Computed values

| crystal | space group | method | result |
|---|---|---|---|
| TaZrC2 | P4/mmm, No. 123 | r2SCAN | N(E) within ~0.2 eV of EF 0.269 states/eV per atom; Fermi-surface average of vF 7.946 10⁵ m/s |
| Ni5Pd | P2/m, No. 10 | PBE | N(E) within ~0.2 eV of EF 1.596 states/eV per atom; spin polarisation in the vicinity of the Fermi level -78.80 %; largest atomic spin magnetic moment 0.728 Bohr magnetons |